Calculated properties

Compound  Space group  System  Theory  Remark  Result
BaTiO3 perovskite (2 Ta_Ti + 1 Ba vacancy per 8 f.u.)  -  lowest-energy configuration found, zero stress, space group Cm, pseudocubic axes with a ≤ b ≤ c  PBEsol on r2SCAN+rVV10 geometries  not checked against measurements  mean Born effective charge of Ti along a 6.44 e; mean Born effective charge of Ti along b 6.44 e; mean Born effective charge of Ti along c 6.07 e; mean Born effective charge of O along a -3.09 e; mean Born effective charge of O along b -3.09 e; mean Born effective charge of O along c -2.98 e
a-InGaZnO4 (low density, 5.53 g/cc)  -  13 non-hydroxyl O atoms (those within 4 Å of the defect) at interstitial H (charge -1; as a hydroxyl; nearest metals Ga at 2.4 Å, Zn at 2.5 Å, Zn at 2.5 Å, Zn at 2.9 Å and Ga at 3.1 Å)  DFT (r2SCAN)  not checked against measurements; a learned potential made the glass; it may ionize in a larger cell; metals trap two of the electrons, and in HSE06 such forms are almost never as stable as charge +1; includes a lasting rearrangement of the glass; without the cell's charged background, about 0.2 eV higher per unit of positive charge  mean initial-state O 1s binding-energy shift (relative to the same atoms without the defect) -0.11 eV
c-Si  -  La substitutional  DFT (r2SCAN)  may be far off, from a poor partition  Bader charge of the La atom (defect charge +1) 1.40 e; Bader charge of the La atom (defect charge 0) 1.41 e; Bader charge of the La atom (defect charge -1) 1.43 e
La-substituted GaN in the layered hexagonal phase, kept flat, with La at 16.7% cation-site occupancy  -  stress-free, Ga40La8N48 SQS supercell, one configuration  r2SCAN+rVV10  not checked against measurements  lattice constant a 3.440 Å; lattice constant c 5.016 Å
gas-phase reaction Rh(EtCp)(chd) + H2 → RhH(chd) + EtCpH  -  chd: 1,3-cyclohexadiene  ωB97M-V//PBE0-D3(BJ)  not checked against measurements  reaction enthalpy at 298 K 235.5 kJ/mol; Gibbs energy of reaction at 298 K and 1 bar 210 kJ/mol; Gibbs energy of reaction at 500 K and 1 bar 192 kJ/mol; Gibbs energy of reaction at 700 K and 1 bar 176 kJ/mol
low quartz (SiO2)  -  defect pair of interstitial O and Si-site Ge, charge +2, spin 1, about C1 symmetry, nucleus: O with 2 Si at 1.57 to 1.65 Å, 3.32 Å from the atom with the most spin  r2SCAN on HSE06 geometries  -  quadrupole coupling eQVzz/h of ¹⁷O -4.76 MHz; net spin on the atom (in its Voronoi cell) 0.019 electrons
otherwise hydrogen-terminated Si(001) 2x1 surface  -  reaction BH2* + H* → BH* + H2(g) (elimination from an adsorbed fragment; the group's H leaves with the other site's H) at the two atoms of one dimer (Ge-BH2 and Ge-H), 2.36 nm² slab cell  rev-vdW-DF2//r2SCAN+rVV10  not checked against measurements; other bonds change too; the surface rearranged as it relaxed  desorption energy of the gaseous product 0.03 eV
the gas-phase reaction Al(CH2CHCH2)(N(CH3)2)2 → Al(CH2CHCH)(N(CH3)2) + HN(CH3)2  -  -  rev-vdW-DF2//PBE0-D3(BJ)  the same calculation in ωB97M-V missed its lab check on main-group barriers; the saddle lies below the separated products  activation enthalpy at 298 K (one step) 137.1 kJ/mol
yttrium-doped ZrO2 in the polar Pca2_1 phase, Y on 6.25% of cation sites with compensating V_O on 1.56% of O sites  -  -1% biaxially strained (111) film, disorder represented by a single Zr30Y2O63 SQS, concerted polarization flip via Pbcm as the oxygens pass between cations from one side of their plane to the other  HSE06 on r2SCAN+rVV10 geometries  not checked against measurements  switching barrier 159.2 meV per formula unit
free pair of neutral neon and gallium atoms  -  collision treated classically, repulsive wall only, lowest state found, as a function of relative translational energy  scalar-relativistic MP2  not checked against measurements; less sure, as one determinant describes the pair poorly  momentum-transfer cross section (at 300 eV) 1.59 Å²; momentum-transfer cross section (at 1000 eV) 0.745 Å²; momentum-transfer cross section (at 3000 eV) 0.339 Å²
interstitial hydrogen close to the interface of m-HfO2(001) with amorphous SiO2  -  z = 1.6 Å into a-SiO2 (z = 0 at interface 1), nearest bonded atoms 1 O at q = +1 and 1 Si at q = -1  DFT (r2SCAN)  one site in one model; shallow levels aren't counted; includes a wider rearrangement of the stack  stable charge with the Fermi level at the VBM of monoclinic HfO2 1 e; stable charge with the Fermi level at the CBM of monoclinic HfO2 -1 e
the gas-phase reaction ZnMe(NHtBu) → ZnMe + NHtBu  -  -  ωB97M(2)//PBE0-D3(BJ)  not checked against measurements  bond dissociation enthalpy at 298 K 338.9 kJ/mol
amorphous In-Ga-Zn oxide (In:Ga:Zn = 2:1:3)  -  O atom (bonded to 1 In, 1 Ga and 2 Zn at 1.90 to 2.61 Å), defect-free, quenched sample 1  DFT (r2SCAN)  such values missed their lab check; a learned potential made the glass  quadrupole coupling C_Q of ¹⁷O -1.76 MHz; field-gradient asymmetry η 0.80
Langmuir–Hinshelwood step cyclo[CCCH2CHCHCCH2CH](a) + O(a) → cyclo[CCCH2CHCHCCHCH](a) + OH(a) over Rh(111)  -  -  rev-vdW-DF2  -  C-H distance in the transition state (breaking bond) 1.46 Å; H-O distance in the transition state (forming bond) 1.20 Å; magnitude of the transition state's imaginary frequency (rigid slab) 1510 cm-1; net Bader charge on the adsorbate in the transition state -1.10 e; zero-point correction to the forward barrier -0.17 eV
amorphous In-Zn oxide (In:Zn = 1:3)  -  Zn atom (bonded to 4 O at 1.94 to 2.02 Å), defect-free, quenched sample 1  DFT (r2SCAN)  such values missed their lab check; a learned potential made the glass  quadrupole coupling C_Q of ⁶⁷Zn 15.9 MHz; field-gradient asymmetry η 0.71
reaction Co(NO)* → Co* + NO* on Co/Si-terminated CoSi(100) precovered with 15.4 Si per nm²  -  simulation cell of 1.17 nm² in the surface plane  harmonic transition-state theory on RPBE//rev-vdW-DF2  the surface itself rearranges; the program warned about an electronic state; the layer rearranges into a higher form than its reference, and a lower one may exist  log10 of the forward rate constant in s⁻¹ (200 °C) 4.5; log10 of the forward rate constant in s⁻¹ (300 °C) 6.1; log10 of the forward rate constant in s⁻¹ (400 °C) 7.1
the gas-phase reaction TaMe → Ta + Me  -  -  a collision-limit estimate on CCSD(T)//PBE0-D3(BJ)  not checked against measurements; spin-orbit coupling is treated only roughly  log10 of an upper bound on the high-pressure rate constant in s⁻¹ (200 °C) -7.3; log10 of an upper bound on the high-pressure rate constant in s⁻¹ (300 °C) -3.4; log10 of an upper bound on the high-pressure rate constant in s⁻¹ (400 °C) -0.6
H2S on the pristine TiO2-terminated (001) surface of tetragonal SrTiO3  -  non-dissociative adsorption, θ = 0.83 nm⁻²  ωB97M-V//r2SCAN+rVV10  not checked against measurements; the real surface's reconstruction is left out  adsorption energy (negative if bound) -0.68 eV
Ni3Si  Pm-3m  O trapped at a vacancy of Si, O coordinated by 4 Ni  r2SCAN+rVV10 on rescaled r2SCAN geometries  not checked against measurements  binding energy of interstitial O to the vacancy (positive if they attract, without zero-point energy) 1.51 eV; binding energy of interstitial O to the vacancy (positive if they attract, with zero-point energy from r2SCAN) 1.55 eV
strontium-doped HfO2 in the polar Pca2_1 phase, Sr on 6.25% of cation sites with compensating V_O on 3.12% of O sites  -  ε_biax = -2%, (001) film, one Hf30Sr2O62 SQS, monodomain, axes: 1 long, 3 along P (P = 0 in fluorite)  DFT (r2SCAN)  not checked against measurements  elastic constant C11 410 GPa; elastic constant C22 358 GPa; elastic constant C33 393 GPa; elastic constant C23 136 GPa; elastic constant C13 132 GPa; elastic constant C12 174 GPa
an isolated pair of neutral Si and Y atoms  -  lowest electronic state found, head-on collision, by centre-of-mass energy  scalar-relativistic PBE0  not checked against measurements  distance of closest approach (at 1000 eV) 0.516 Å; distance of closest approach (at 3000 eV) 0.3403 Å
amorphous oxide with a metal composition of In:Ga:Zn = 3:1:1  -  O atom (bonded to 2 In and 2 Zn at 1.90 to 2.38 Å), undefected host, quenched structure no. 1  r2SCAN with semicore states  such values missed their lab check; a learned potential made the glass  quadrupole coupling C_Q of ¹⁷O 2.36 MHz
aqueous-phase hydrolysis of the Si-Sn linkage by water in the Si(OH)3-SnH3 cluster representing SiGeSn  -  3 additional explicit water molecules, pure water, associative mechanism  r2SCAN-D4/SMD//B3LYP-D4  this method missed its lab check; the change with temperature is unreliable  log10 of the Eyring rate per bond in s⁻¹ (80 °C, in pure water) 3.5; log10 of the Eyring rate per bond in s⁻¹ (160 °C, in pure water) 3.7
thermal ALD of Ru on Ru(0001) from Ru(acac)2(CO)2, then chd  -  doses: 10 Pa for 2 s then 100 Pa for 10 s, with 5 s purges, acac: acetylacetonate, chd: 1,3-cyclohexadiene  a mean-field microkinetic model on rev-vdW-DF2 (worse than guessing on published processes)  this model missed its lab check; the model has no sink for the precursor's carbon, so any that stays limits growth; no growth of Ru, with solid C favoured; that may be false, as this functional puts deposition too far uphill  net Ru growth per cycle (200 °C) 0.00 atoms/nm²; net Ru growth per cycle (300 °C) 0.00 atoms/nm²; net Ru growth per cycle (400 °C) 0.00 atoms/nm²
fcc Al  -  vanadium substitutional  DFT (r2SCAN)  the same calculation in PBEsol missed its lab check  isotropic principal value of the elastic dipole (positive if it expands the crystal) -1.7 eV
dissociative electron attachment to gas-phase LaCl3(PH3) yielding Cl⁻ and LaCl2(PH3)  -  -  B2GP-PLYP-D3(BJ)//ωB97X-D3(BJ)  not checked against measurements  thermochemical threshold energy at 0 K 2.03 eV
AlBr2Cl(ads) on Al3Ti(110) with Al termination  -  -  optB88-vdW//rev-vdW-DF2  the same calculation in rev-vdW-DF2 missed its lab check  adsorption energy (negative if bound) -2.14 eV; formation energy (against Al(s), HBr(g), HCl(g) and H2(g)) -5.41 eV
the gas-phase dissociative electron attachment e⁻ + imidazole → C3H3N2 (SMILES C1=CN=C[N]1) + H⁻  -  -  CCSD(T)//ωB97X-D3(BJ)  not checked against measurements  thermochemical threshold energy at 0 K 3.35 eV
wurtzite GaN  P63mc  B on Ga's site next to interstitial H, charge +1, Cs symmetry, local vibrational mode: the 3rd highest of 13  DFT (r2SCAN)  -  harmonic wavenumber 934 cm-1; harmonic wavenumber (D in place of the defect's H) 923 cm-1; harmonic wavenumber (¹⁰B in place of ¹¹B at the defect's B) 962 cm-1
gaseous GaMe(PH3)  -  name: methyl(phosphine)gallium  PBE0-D3(BJ)//ωB97X-D3(BJ)  not checked against measurements; a structure keeps a stray imaginary mode; more diffuse functions might bind the anion more; the ion is at best metastable  adiabatic electron affinity 0.09 eV; anion vertical detachment energy 0.21 eV
amorphous In-Ga-Zn oxide (In:Ga:Zn = 2:2:1)  -  O atom (bonded to 3 In; to 3 In and 1 Zn without the defect; 3.91 Å from the defect) at interstitial H (charge +1; as a hydroxyl; nearest metals Zn at 2.5 Å, Zn at 2.7 Å, Ga at 2.8 Å, In at 2.8 Å and In at 2.9 Å)  DFT (r2SCAN)  such values missed their lab check; a learned potential made the glass  quadrupole coupling C_Q of ¹⁷O 4.65 MHz; field-gradient asymmetry η 0.17
reaction Ni(Me-amd)2(g) + 2 AlH(CH3)2(g) → Ni(s) + 2 Al(Me-amd)(CH3)2(g) + H2(g)  -  Me-amd: N,N'-dimethylacetamidinate  ωB97M-V with measured sublimation enthalpies  this method missed its lab check  reaction enthalpy at 298 K -5.20 eV